DFT results

CaAuCdGe2 in I-4m2, No. 119 was studied in r2SCAN meta-GGA, where its density equals 7.712 g/cm³, its mean distance to the nearest neighbour equals 2.711 Å, its lattice constant a equals 4.356 Å, its lattice constant c equals 11.23 Å and its mean distance from the Ca site to its 16 nearest neighbours equals 3.431 Å. Within DFT (PBEsol), AgHgPS4 in I-4, No. 82 is found to have a volume of 23.6 Å³/atom.